First-principles data

* Fe6 Si6 Y1 (P6/mmm, No. 191), Ge_{Si} defect (site 2 of 3), site fraction 1/18: PBEsol+DMFT largest persistent d-electron local moment in the paramagnet 1.004 μB, largest instantaneous d-shell magnetic moment 1.935 μB
* Co1 Ir3, (100) slab, ca. 8 Å thick, outermost cobalt exchanged for iron: PBEsol+DMFT largest persistent d-electron local moment in the paramagnet 2.552 μB, largest instantaneous d-shell magnetic moment 2.790 μB